DFT (PBEsol) run on BaCaMn4Bi4 in Pm (remark: not the ground state) finished: volume per atom = 25.2 Å³ per atom
HSE06 hybrid DFT run on Sc5ZrAu4 in P4/mmm, (101) surface, 9.8 Å film finished: D(E) averaged from about 0.2 eV below to about 0.2 eV above E_F = 0.732 states/eV per atom